Within HSE06, Ge5Si (P-3m1, no. 164) is found to have a computed width of the largest electronic gap close to E_F of 0.621 eV and a computed occupied-unoccupied gap of 0.621 eV.